Computed values

Q: What does harmonic transition-state theory on RPBE//rev-vdW-DF2 give for *(CH3)3CN → *CH3C(CH2)(CH3)N + *H on t-WSi2(112) (tetragonal phase, Si-terminated)?
A: The log₁₀ of the forward rate constant kf (s⁻¹) at 200 °C is -3.1, the log₁₀ of the forward rate constant kf (s⁻¹) at 300 °C is -0.3, the log₁₀ of the forward rate constant kf (s⁻¹) at 400 °C is 1.7 and the log10 of the reverse rate constant in s⁻¹ at 300 °C, per site at unit coverages is -5.1.

Task: estimate the HSE06 on r²SCAN geometries result for an O atom (bonded to 3 Zn at 1.89 to 1.92 Å) in amorphous 1:3:6 indium-gallium-zinc oxide (pristine structure from quench run 3) (remark: such values missed their lab check; a learned potential made the glass).
Answer: ¹⁷O QCC (C_Q) 3.04 MHz

Task: estimate the ωB97M-V//ωB97X-D3(BJ) result for the gas-phase dissociation GeHMeCl2⁻ → GeMeCl2⁻ + H (remark: not checked against measurements).
Answer: ΔE_diss(0 K) 1.27 eV

Task: estimate the ωB97X-D3(BJ) result for gaseous CoBr(CO)⁺ (quartet, cation of: bromo(carbonyl)cobalt).
Answer: Hirshfeld charge on Co 0.65 e, Hirshfeld charge on Br 0.04 e, Hirshfeld charge on the CO ligand 0.32 e, Hirshfeld spin density on Co 2.64, Hirshfeld spin density on Br 0.34 and carbonyl ligand Hirshfeld spin population 0.03